LAK on r2SCAN geometries run on wurtzite CdS (P63mc) with an Cl-for-S substitution level of 2.78%, 5.5×10²⁰ per cm³, periodically repeated neutral impurity, at the pure host's r2SCAN+rVV10 lattice constants, SOC not included (remark: the same calculation in HSE06 missed its lab check) finished: calculated bandgap shift of the undoped host with the same number of added electrons and a uniform compensating background = 0.000 eV, upward shift of the absorption onset energy (pristine host, same electron density, uniform neutralising background) = 1.026 eV, optical effective mass of the undoped host with the same number of electrons added in a jellium background = 0.382 m₀, intraband plasma frequency of the pure host at equal electron doping with a homogeneous neutralizing background = 1.41 eV
HSE06 on r2SCAN geometries run on ZnO (P63mc) with V on 2.78% of the Zn sites (1.2×10²¹ cm⁻³), periodic array of neutral dopants, at the undoped r2SCAN lattice, no spin-orbit coupling (remark: this method missed its lab check) finished: calculated bandgap shift of the undoped host with the same number of added electrons and a uniform compensating background = -0.136 eV, upward shift of the absorption onset energy (pristine host, same electron density, uniform neutralising background) = 1.223 eV, optical effective mass of the undoped host with the same number of electrons added in a jellium background = 0.437 m₀, intraband plasma frequency of the pure host at equal electron doping with a homogeneous neutralizing background = 1.93 eV
LAK on r2SCAN geometries run on Si (Fd-3m) with Be on 0.781% of the Si sites (3.9×10²⁰ cm⁻³), periodic array of neutral dopants, at the undoped r2SCAN lattice, no spin-orbit coupling (remark: the same calculation in HSE06 missed its lab check) finished: calculated hole-induced band gap change in the pristine host (jellium model, equal carrier density) = 0.016 eV, m*_opt (undoped host + jellium, same hole concentration) = 0.382 m₀, bare plasma energy of the undoped host with the same number of holes in jellium = 1.67 eV
HSE06 on r2SCAN geometries run on crystalline germanium (Fd-3m) with 6.8×10²⁰ cm⁻³ of zinc impurities occupying 1.56% of the lattice sites, periodic neutral impurities, r2SCAN lattice of the undoped host, spin-orbit coupling neglected, conduction band minimum taken at the L point (remark: this method missed its lab check; the band edge that is followed isn't the host's outermost in this method) finished: calculated hole-induced band gap change in the pristine host (jellium model, equal carrier density) = -0.029 eV
HSE06 on r2SCAN geometries run on BAs (space group F-43m) doped with C to 2.3×10²¹ cm⁻³ (6.25% substitution of B), neutral dopants in a periodic supercell, undoped r2SCAN lattice parameters, without SOC (remark: this method missed its lab check) finished: calculated bandgap shift of the undoped host with the same number of added electrons and a uniform compensating background = -0.066 eV, optical effective mass of the undoped host with the same number of electrons added in a jellium background = 0.386 m₀, intraband plasma frequency of the pure host at equal electron doping with a homogeneous neutralizing background = 2.86 eV
LAK on r2SCAN geometries run on GaAs (space group F-43m) doped with Hg to 1.4×10²¹ cm⁻³ (6.25% substitution of Ga), neutral dopants in a periodic supercell, undoped r2SCAN lattice parameters, without SOC (remark: the same calculation in HSE06 missed its lab check) finished: calculated hole-induced band gap change in the pristine host (jellium model, equal carrier density) = 0.001 eV, optical gap widening in a charged cell of the undoped host with as many holes and a uniform negative background = 0.626 eV, m*_opt (undoped host + jellium, same hole concentration) = 0.456 m₀, bare plasma energy of the undoped host with the same number of holes in jellium = 2.04 eV
LAK on r2SCAN geometries run on GaAs (F-43m) with Ca on 3.12% of the Ga sites (6.9×10²⁰ cm⁻³), periodic array of neutral dopants, at the undoped r2SCAN lattice, no spin-orbit coupling (remark: the same calculation in HSE06 missed its lab check) finished: calculated hole-induced band gap change in the pristine host (jellium model, equal carrier density) = 0.000 eV, optical gap widening in a charged cell of the undoped host with as many holes and a uniform negative background = 0.414 eV, m*_opt (undoped host + jellium, same hole concentration) = 0.427 m₀, bare plasma energy of the undoped host with the same number of holes in jellium = 1.49 eV
r2SCAN run on SiGe:V (F-43m, [V] = 1.5×10²¹ cm⁻³, 6.25% of the Si sublattice), non-SOC calculation, ordered alloy host at its undoped r2SCAN lattice constants, periodic neutral impurity array (remark: the same calculation in HSE06 missed its lab check) finished: calculated hole-induced band gap change in the pristine host (jellium model, equal carrier density) = 0.032 eV, m*_opt (undoped host + jellium, same hole concentration) = 0.349 m₀, bare plasma energy of the undoped host with the same number of holes in jellium = 2.41 eV